vdW-DF-C09 run on ordered PbTi₀.₅Hf₀.₅O₃ [P4mm, #99] finished: hole eff. mass (directional harmonic avg.) = 0.496 m_e
PBE run on Sn₂MgCaSrBaO₈ [P3m1, #156] (remark: doubtful) finished: hole eff. mass (directional harmonic avg.) = 1.834 m_e
LDA run on NbAlPb₂O₆ [Pmm2, #25], -0.75% biaxial strain in the (001) plane finished: hole eff. mass (directional harmonic avg.) = 0.423 m_e, energy difference ΔE with respect to the unstrained lattice = 1.530 meV per atom, average of the two in-plane principal stresses (tension taken as positive) = -2.518 GPa
MS2 run on K4CdP2 [R-3m], -1.6% uniaxial strain along [11-20] (remark: doubtful) finished: hole eff. mass (directional harmonic avg.) = 2.433 m_e